DFT results

LaMnO3 in P4/mbm | HSE06 | DOS near EF (about ±0.2 eV): 0.096 states/eV per atom | spin polarisation in the vicinity of the Fermi level: 100 % | maximum local spin moment: 3.656 μB [lab value: LaMnO3 (Pnma): ordered moment = 3.7 μB (for Mn)]
C22H18B2 in P21/c | rVV10 | electron band mass: 2.00 m_0
tetragonal ordered Mg0.125Cd0.875Te in I-42m, tetragonal | TM (remark: doubtful: it includes the strain energy of another functional's geometry) | E_f: -0.39 eV atom⁻¹
tetragonal Si1 Zr2 in I4/mcm, tetragonal, uniaxially strained by +1.2% along [110] | PBEsol | DOS near EF (about ±0.2 eV): 0.535 states/eV per atom | ΔE vs. the undeformed cell: 1.520 meV per atom | stress along the uniaxial loading direction (positive for tension): 2.394 GPa
barysilite-type Pb3Si2O7 | MS-PBEl (remark: doubtful: it includes the strain energy of another functional's geometry) | E_f: -1.91 eV atom⁻¹
trigonal Ca3 Ga1 Zn2 in P-3m1, trigonal, -0.5% (10-10) biaxial strain | PBEsol | DOS near EF (about ±0.4 eV): 0.566 states/eV per atom | ΔE vs. the undeformed cell: 0.416 meV per atom | average of the two in-plane principal stresses (tension taken as positive): -0.410 GPa
monoclinic C1 O2 in C2/c, monoclinic, P = 6 GPa | HSE06+D3(BJ) | electron band mass: 0.69 m_0
rhombohedral Co3 Ge3 Ni1 Si1 in R3, rhombohedral, -2.4% (10-10) biaxial strain | r2SCAN+rVV10 | calculated energy gap: 0.00 eV
Ca7Sb3O2 in I4/mmm | r²SCAN | DOS near EF (about ±0.4 eV): 0.375 states/eV per atom | modulus of rigidity (Hill average): 29.99 GPa | polycrystalline Young's modulus (Hill): 75.47 GPa | elastic modulus C11: 102.9 GPa | elastic modulus C12: 35.31 GPa | elastic modulus C13: 40.36 GPa
AgPd2Sn4 in R-3m | PBEsol (remark: doubtful) | DOS near EF (about ±0.2 eV): 0.349 states/eV per atom
MnNi6Zn in P4/mmm | SevenNet-l3i5 (machine-learned potential) | E_f: -0.12 eV atom⁻¹
orthorhombic B1 Fe3 in Pnma, orthorhombic, +1.5% strain along the [001] axis, no transverse cell relaxation | PBEsol | DOS near EF (about ±0.4 eV): 1.006 states/eV per atom | spin polarisation in the vicinity of the Fermi level: 6.87 % | maximum local spin moment: 2.105 μB | ΔE vs. the undeformed cell: 2.538 meV per atom | stress along the uniaxial loading direction (positive for tension): 4.897 GPa
cubic Co1 Cr1 in Pm-3m, cubic | PBEsol+SOC (remark: doubtful) | DOS near EF (about ±0.4 eV): 0.983 states/eV per atom | maximum local spin moment: 1.621 μB | largest single-atom μ_orb (magnitude): 0.039 μB
trigonal As1 Hg1 Sb1 in P3m1, trigonal | HSE06+D3(BJ) (remark: doubtful) | Fermi-surface average of vF: 9.580 10⁵ m/s
Ca2TeF2 in P-3m1, -1.5% biaxial strain in the (11-20) plane, other dimensions held | r²SCAN (remark: doubtful) | hole effective mass mh* harmonically averaged over directions: 0.621 m_0
hexagonal Co7 Mo1 in P-6m2, hexagonal | r²SCAN (remark: doubtful) | B0: 206 GPa